Computed values

Q: What does r²SCAN give for HfLa2SrO6 (R3, no. 146) (at 600 K)?
A: The a-axis κ_ph within one 100 nm crystallite is 2.1 W/m·K, the lattice thermal conductivity κ_L of an individual 100 nm crystallite along the b axis is 2.1 W/m·K and the phonon thermal conductivity in the c direction inside one 100 nm grain is 1.5 W/m·K.

Q: What does r²SCAN give for X1-lanthanum monosilicate (at 600 K)?
A: The a-axis κ_ph within one 100 nm crystallite is 1.3 W/m·K, the lattice thermal conductivity κ_L of an individual 100 nm crystallite along the b axis is 1.2 W/m·K and the phonon thermal conductivity in the c direction inside one 100 nm grain is 1.1 W/m·K.

Task: estimate the r²SCAN result for Cd2P3Cl (C2/c, no. 15) (at 600 K).
Answer: a-axis κ_ph within one 100 nm crystallite 0.80 W/m·K, lattice thermal conductivity κ_L of an individual 100 nm crystallite along the b axis 0.59 W/m·K and phonon thermal conductivity in the c direction inside one 100 nm grain 0.92 W/m·K

Q: What does r²SCAN give for PtZnTeO6 (P-31c, no. 163) (at 600 K)?
A: The a-axis κ_ph within one 100 nm crystallite is 4.2 W/m·K, the lattice thermal conductivity κ_L of an individual 100 nm crystallite along the b axis is 4.2 W/m·K and the phonon thermal conductivity in the c direction inside one 100 nm grain is 2.4 W/m·K.

Task: estimate the r²SCAN result for PdZnO3 (R-3, no. 148) (at 600 K).
Answer: a-axis κ_ph within one 100 nm crystallite 4.3 W/m·K, lattice thermal conductivity κ_L of an individual 100 nm crystallite along the b axis 4.3 W/m·K and phonon thermal conductivity in the c direction inside one 100 nm grain 2.6 W/m·K

Q: What does r2SCAN+rVV10 give for CeSe2Br2 (C2/m) (at 300 K)?
A: The a-axis κ_ph within one 100 nm crystallite is 0.64 W/m·K, the lattice thermal conductivity κ_L of an individual 100 nm crystallite along the b axis is 0.94 W/m·K and the phonon thermal conductivity in the c direction inside one 100 nm grain is 0.41 W/m·K.

Q: What does r²SCAN give for LiUO5B (P2_1/c, no. 14) (at 600 K)?
A: The a-axis κ_ph within one 100 nm crystallite is 0.96 W/m·K, the lattice thermal conductivity κ_L of an individual 100 nm crystallite along the b axis is 1.4 W/m·K and the phonon thermal conductivity in the c direction inside one 100 nm grain is 2.1 W/m·K.

Q: What does r2SCAN+U give for MnHfSb2O8 (Cmmm) (at 300 K)?
A: The a-axis κ_ph within one 100 nm crystallite is 12 W/m·K, the lattice thermal conductivity κ_L of an individual 100 nm crystallite along the b axis is 8.3 W/m·K and the phonon thermal conductivity in the c direction inside one 100 nm grain is 13 W/m·K.

Task: estimate the r²SCAN result for fergusonite yttrium orthotantalate (C2/c, no. 15) (at 600 K).
Answer: a-axis κ_ph within one 100 nm crystallite 2.9 W/m·K, lattice thermal conductivity κ_L of an individual 100 nm crystallite along the b axis 2.1 W/m·K and phonon thermal conductivity in the c direction inside one 100 nm grain 3.0 W/m·K

Q: What does r2SCAN+U give for SrNiS2O8 (R-3, no. 148) (at 300 K)?
A: The a-axis κ_ph within one 100 nm crystallite is 2.4 W/m·K, the lattice thermal conductivity κ_L of an individual 100 nm crystallite along the b axis is 2.4 W/m·K and the phonon thermal conductivity in the c direction inside one 100 nm grain is 1.5 W/m·K.

Q: What does r2SCAN+U give for LiFePO4 (lithium ferrophosphate) (Pnma, no. 62) (at 300 K)?
A: The a-axis κ_ph within one 100 nm crystallite is 2.0 W/m·K, the lattice thermal conductivity κ_L of an individual 100 nm crystallite along the b axis is 3.5 W/m·K and the phonon thermal conductivity in the c direction inside one 100 nm grain is 2.7 W/m·K.

Task: estimate the r2SCAN+rVV10 result for BiAsTeSe2 (R3m) (at 300 K).
Answer: a-axis κ_ph within one 100 nm crystallite 1.5 W/m·K, lattice thermal conductivity κ_L of an individual 100 nm crystallite along the b axis 1.5 W/m·K and phonon thermal conductivity in the c direction inside one 100 nm grain 0.35 W/m·K

Task: estimate the r²SCAN result for Ba11In6O3 (I4/mcm) (at 300 K) (remark: metallic, and in good metals electrons carry most of the heat; the lattice part leaves out scattering by electrons, so may be too high).
Answer: a-axis κ_ph within one 100 nm crystallite 0.53 W/m·K, lattice thermal conductivity κ_L of an individual 100 nm crystallite along the b axis 0.53 W/m·K and phonon thermal conductivity in the c direction inside one 100 nm grain 0.56 W/m·K

Q: What does r²SCAN give for V2Mg2SrO8 (I4_1cd, no. 110) (at 300 K)?
A: The a-axis κ_ph within one 100 nm crystallite is 1.4 W/m·K, the lattice thermal conductivity κ_L of an individual 100 nm crystallite along the b axis is 1.4 W/m·K and the phonon thermal conductivity in the c direction inside one 100 nm grain is 2.1 W/m·K.

Q: What does r²SCAN give for BeB2C2 (Pmmn, no. 59) (at 300 K)?
A: The a-axis κ_ph within one 100 nm crystallite is 66 W/m·K, the lattice thermal conductivity κ_L of an individual 100 nm crystallite along the b axis is 17 W/m·K and the phonon thermal conductivity in the c direction inside one 100 nm grain is 65 W/m·K.

Task: estimate the r2SCAN+rVV10 result for Sr3Si2As4 (C2/c, no. 15) (at 300 K).
Answer: a-axis κ_ph within one 100 nm crystallite 2.7 W/m·K, lattice thermal conductivity κ_L of an individual 100 nm crystallite along the b axis 2.0 W/m·K and phonon thermal conductivity in the c direction inside one 100 nm grain 2.5 W/m·K